First-principles data

WC gives Cs₂KAu₃C₆ in C2/m (remark: doubtful: it includes the strain energy of another functional's geometry) a mixing energy relative to CsAuC₂ and KAuC₂ in the P4/mmm structure of 9.270 meV per atom.